Calculated properties

PBE predicts that MnFe4Pt2Pd3 (space group Pm, #6) has an average distance from the Pd site to its 12 nearest neighbors of 2.717 Å.
PBEsol predicts that MnFe4Pd5 (space group P2/m, #10) has an average distance from the Pd site to its 12 nearest neighbors of 2.667 Å.
PBE gives PdFe3 (space group C2/m, #12) (remark: not the ground state) an average distance from the Pd site to its 12 nearest neighbors of 2.656 Å.
PBEsol predicts that CoNi2Pd (space group P2/m, #10) has an average distance from the Pd site to its 12 nearest neighbors of 2.543 Å.
PBEsol predicts that PdAuAg6In4 (space group Cm) has an average distance from the Pd site to its 12 nearest neighbors of 2.918 Å.
PBEsol predicts that Ag3Pd3Sn2 (space group Pm, #6) has an average distance from the Pd site to its 12 nearest neighbors of 2.877 Å.